Ga1 S1 Sb3 Te5 (R3m, No. 160) by rVV10 → cell volume per atom 31.0 Å³ per atom